Computed values

We ran LAK on r²SCAN geometries on an O atom (of a hydroxyl; neighbours Zn at 1.96 Å (which has 5 O), Zn at 2.08 Å (4 O); H at 0.970 Å; 0.97 Å from the defect) at interstitial H (charge -1; as a hydroxyl; nearest metals Ga at 2.5 Å, Zn at 2.6 Å, Zn at 2.8 Å, Zn at 2.8 Å and Ga at 3.1 Å) in amorphous Ga-Zn oxide (Ga:Zn = 1:1) (remark: such values missed their lab check; a learned potential made the glass; metals trap two of the electrons; includes a lasting rearrangement of the glass; the sign means little, as η is near 1) and found that its ¹⁷O quadrupole coupling C_Q (eQV_zz/h) is -6.50 MHz and its EFG asymmetry parameter η is 0.99.

When an O atom (bonded to 1 In and 2 Ga; 2.92 Å from the defect) at an O vacancy (charge +2; the missing O was bonded to 2 In and 1 Ga; nearest metals Ga at 2.2 Å, In at 2.5 Å, Ga at 2.5 Å, In at 2.9 Å and In at 3.5 Å) in amorphous InGaO_x (In/Ga = 1/2) is calculated with r2SCAN meta-GGA (remark: such values missed their lab check; a learned potential made the glass), the ¹⁷O quadrupole coupling C_Q (eQV_zz/h) is 5.95 MHz and the EFG asymmetry parameter η is 0.68.

We ran HSE06 on r²SCAN geometries on an O atom (bonded to 1 In, 2 Ga and 1 Zn at 1.87 to 2.25 Å) in a-In–Ga–Zn–O with cation ratio In:Ga:Zn = 1:1:4 (defect-free, melt-quenched sample 6) (remark: such values missed their lab check; a learned potential made the glass) and found that its ¹⁷O quadrupole coupling C_Q (eQV_zz/h) is 2.19 MHz.

When an O atom (bonded to 3 Ga; 2.76 Å from the defect) at an O vacancy holding one H (charge +1; as H on metal; the missing O was bonded to 4 Ga; nearest metals Ga at 1.9 Å, Ga at 2.1 Å, Ga at 2.5 Å, Ga at 2.7 Å and Ga at 3.0 Å) in amorphous InGaO_x (In/Ga = 1/5) is calculated with r2SCAN meta-GGA (remark: such values missed their lab check; a learned potential made the glass; the structure isn't a minimum in HSE06; includes a lasting rearrangement of the glass), the ¹⁷O quadrupole coupling C_Q (eQV_zz/h) is 6.84 MHz and the EFG asymmetry parameter η is 0.25.